Formula  Space group  Functional  Estimated lowest Eu²⁺ 4f→5d absorption energy [eV]
Sr3(BO3)2  R-3c, rhombohedral  r²SCAN+U ΔSCF, scaled to measurement  2.66